Computed values

•Si≡(Ge,O,Si) dangling bond near the interface of the HfO₂/SiO₂/Si₀.₇₅Ge₀.₂₅(001) stack with the Si₀.₇₅Ge₀.₂₅ strained to Si, 0.6 Å into Si₀.₇₅Ge₀.₂₅ from interface 1 (top (001) face of Si₀.₇₅Ge₀.₂₅, in contact with SiO₂) by hybrid DFT (HSE06) (remark: one site in one model; one charge is only metastable; this method failed its lab check on Si and SiC) => vertical trap level above E_V of Si₀.₇₅Ge₀.₂₅, charge state -1 → 0 0.66 eV, Franck-Condon relaxation energy in charge state 0 after the vertical transition from -1 0.47 eV, ΔQ = (Σ m_i ΔR_i²)^½ between charge states 0 and -1 2.8 amu^½ Å
V_Ge near the SiO₂/Si₀.₇₅Ge₀.₂₅(001) interface with Si₀.₇₅Ge₀.₂₅ coherently strained to Si, 2.1 Å from interface 1 on the Si₀.₇₅Ge₀.₂₅ side, at a site with 1 Ge and 3 Si nearest neighbours by hybrid DFT (HSE06) (remark: one site in one model; a metastable level; the defect moves or rebonds away from this site; includes a wider rearrangement of the stack; a lower state of another sort isn't counted; this method missed its lab check; includes rebonding) => vertical trap level above E_V of Si₀.₇₅Ge₀.₂₅, charge state -1 → 0 -0.02 eV, Franck-Condon relaxation energy in charge state 0 after the vertical transition from -1 0.83 eV, ΔQ = (Σ m_i ΔR_i²)^½ between charge states 0 and -1 11.8 amu^½ Å
Ge vacancy near the pseudomorphic Si₀.₇₅Ge₀.₂₅/Si(001) interface, in Si₀.₇₅Ge₀.₂₅, 2.1 Å from interface 1, bonded to 4 Si atoms by hybrid DFT (HSE06) (remark: one site in one model; a nearby site is lower; a lower state of another sort isn't counted; this method missed its lab check; includes rebonding) => vertical trap level above E_V of Si₀.₇₅Ge₀.₂₅, charge state -1 → -2 0.87 eV, Franck-Condon relaxation energy in charge state -2 after the vertical transition from -1 0.35 eV, vertical trap level above E_V of Si₀.₇₅Ge₀.₂₅, charge state -2 → -1 0.43 eV, Franck-Condon relaxation energy in charge state -1 after the vertical transition from -2 0.08 eV, ΔQ = (Σ m_i ΔR_i²)^½ between charge states -1 and -2 3.9 amu^½ Å